Computed values

wurtzite-type GaN with beryllium substituted on 16.7% and silicon on 16.7% of the cation sites (unstressed, disorder represented by a single Ga32Be8Si8N48 quasirandom cell) was studied in r2SCAN meta-GGA (remark: the same calculation in HSE06 missed its lab check), where its computed electronic band gap (counting any defect levels) equals 2.69 eV.

Within r2SCAN+rVV10, aniline adsorbed on bare RuO2(110) (associative (non-dissociative) adsorption at 0.85 nm⁻²) (remark: the slab's magnetism is unchecked; the slab's magnetism is probably much exaggerated) is found to have a net QTAIM charge of the adsorbate of 0.30 e, a Φ(with adsorbate) − Φ(without adsorbate) of -1.00 eV and an unsigned net spin moment of the adsorbate by Hirshfeld population analysis of 0.02 μB.

Within PBE0-D3(BJ) on r2SCAN+rVV10 geometries, the reaction Si-O + H2 → Si-H + H-O of one molecule with one Si-O bond in organosilicate glass (SiCOH) with two methyl groups to three Si (modelled as Si27C18O45H54) (at one 1.63 Å bond picked for a low product, with the attacked Si bonded to 3 O and 1 C, and the leaving O to 2 Si at an angle of 140° to the bond) (remark: not checked against measurements; the glass is a bond-switching model) is found to have an encounter complex energy relative to the infinitely separated molecule and glass of -0.12 eV.

An O atom (of a hydroxyl; neighbours Zn at 1.94 Å (which has 4 O), In at 2.11 Å (5 O); H at 0.990 Å; 0.99 Å from the defect) at interstitial H (charge +1; as a hydroxyl; nearest metals Zn at 2.5 Å, In at 2.6 Å, Ga at 2.9 Å, Zn at 2.9 Å and Zn at 3.1 Å) in amorphous phase of InGaZnO4 (3 K/ps quench) was studied in LAK ΔSCF on r2SCAN geometries (remark: a learned potential made the glass; includes a lasting rearrangement of the glass; without the cell's charged background, about 0.2 eV higher per unit of positive charge), where its O 1s core-level binding energy shift relative to the O average in the defect-free film equals 1.11 eV.

the loss of OH from ZrF2(OH)2 to give ZrF2(OH) in the gas phase was studied in r2SCAN-D4//ωB97X-D3(BJ) (remark: not checked against measurements), where its ΔE_diss(0 K) equals 5.36 eV.

Within optB88-vdW//r2SCAN+rVV10, the reaction HfCp(NMe2)3 → Hf(C5H5)(NMe2)2* + NMe2* (HfCp(NMe2)3 = (cyclopentadienyl)tris(dimethylamido)hafnium) on OH-terminated amorphous HfO2 (6.7 OH nm⁻²) (cell footprint 1.19 nm²) (remark: not checked against measurements; one patch of a glass that a learned potential made; the path is probably at a poor site) is found to have an annealed-surface reaction energy, separated reactants to adsorbed products of -1.43 eV.

polar orthorhombic (Pca21) Hf0.5Zr0.5O2 with Al on 12.5% of the cation sites and compensating vacancies on 3.12% of the O sites (unstressed, one Hf14Zr14Al4O62 special quasi-random structure, single-domain, long axis labelled 1, positive 3 along the polarization relative to the fluorite parent phase) was studied in GGA-PBEsol (remark: not checked against measurements; a more distorted form of the stress-free polar phase is lower; uncertain, as one strain is very soft; linear only in small strains), where its d33 equals -7.6 pm/V, its d31 equals -0.4 pm/V, its d32 equals -1.3 pm/V, its d15 equals -30.5 pm/V and its d24 equals 0.3 pm/V.

The band of the Ge-Cl stretch of Cl bonded to Ge (one mode per cell) at the reacting site before the step H(g) + Cl* → HCl(g) (at a surface Ge atom next to Ge) on Si(001)-(2×1):Cl surface (cell covering 2.4 square nanometres) was studied in GGA-PBEsol (remark: not checked against measurements; rough, from few k-points), where its in-plane infrared intensity Ix + Iy per cell equals 21 km/mol.

Within optB88-vdW//rev-vdW-DF2, the surface reaction NH2(ads) + O(ads) → NH(ads) + OH(ads) on Rh(111) (remark: the same calculation in rev-vdW-DF2 missed its lab check) is found to have a transition-state energy relative to the separately adsorbed reactants of 1.25 eV.

Within ωB97M-V/C-PCM//B3LYP-D4, the aqueous-phase reaction [In(OH)3(NH2)]⁻ + HF → [InF(OH)3]⁻ + NH3 (purely implicit solvation in pure water, undissociated molecules at 1 M) (remark: checked against only a few measurements; continuum solvation is poor at so high a charge) is found to have a reaction free energy at 25 °C of -98.5 kJ mol⁻¹.

The band of the umbrella of CH3 bonded to Si (2 modes per cell) at the reacting site after the step N-H* + SiMe2(NMe2)2 → N-SiMe2(NMe2)* + HNMe2 on β-Si3N4(0001) with surface densities of 6.0 nm⁻² for NH2 and 6.0 nm⁻² for NH (cell covering 1.5 square nanometres) was studied in rev-vdW-DF2 (remark: such values missed their lab check in r2SCAN+rVV10; the product may have lower forms), where its intensity-weighted average harmonic wavenumber equals 1233 cm-1.

Within rev-vdW-DF2 with HSE06 band edges, the point defect Ni_i in c-boron nitride (each chemical potential set to the energy per atom of the pure element) (remark: a lower state may be missing; not checked against measurements) is found to have a defect formation energy with EF halfway between the VBM and CBM of 12.17 eV and a preferred defect charge q with the electron chemical potential at mid-gap of 0.00 e.

Within r2SCAN + spin-orbit coupling + Boltzmann transport with a constant relaxation time, Ti5CuSb3 (space group P63/mcm, #193) (r2SCAN-relaxed structure) (remark: the same calculation in r2SCAN missed its lab check on Hall coefficients for a constant mean free path; so anisotropic that a polycrystal's value can lie far from the mean) is found to have a 295 K ordinary Hall coeff. (low field, B along a, − for electrons, + for holes) of 6.35 ×10⁻¹⁰ m³/C, an initial slope dρ_H/dB of the ordinary Hall resistivity at 295 K for B ∥ c (negative if electron-like) of -16.9 ×10⁻¹⁰ m³/C and a low-field ordinary Hall constant at 295 K, averaged over field directions (positive if hole-like) of -1.39 ×10⁻¹⁰ m³/C.

a free pair of neutral silicon and hafnium atoms (lowest-energy spin-unrestricted solution found) was studied in scalar-relativistic r2SCAN, where its S² expectation value at an internuclear distance of 0.6 Å equals 2.02, its S² expectation value at an internuclear distance of 0.7 Å equals 2.01, its S² expectation value at an internuclear distance of 0.8 Å equals 2.02, its S² expectation value at an internuclear distance of 0.9 Å equals 2.03, its S² expectation value at an internuclear distance of 1 Å equals 2.03 and its S² expectation value at an internuclear distance of 1.1 Å equals 2.01.

gaseous MoCl(CO)4 (name: tetracarbonylchloromolybdenum) was studied in binary-encounter-Bethe (BEB) theory on Hartree-Fock orbitals with an ωB97M-V threshold (remark: not checked against measurements; Hartree-Fock's electronic state may differ from DFT's), where its total electron ionization (EI) cross-section maximum equals 17.5 Å² and its electron kinetic energy at the ionisation cross-section peak (E_peak) equals 87 eV.

Sb on B's site in cubic BAs (space group F-43m) (neutral, 1e20 defects/cm³, 300 K, relaxation-time approximation) was studied in r2SCAN + T-matrix and Boltzmann transport (remark: this method missed its lab check; rough, as its electronic state depends on the k-points; rough, as an atom is too loosely held to be harmonic), where its phonon frequency at 50% cumulative lattice thermal conductivity equals 4.6 THz and its phonon MFP Λ at κ_cum/κL = 50% equals 93 nm.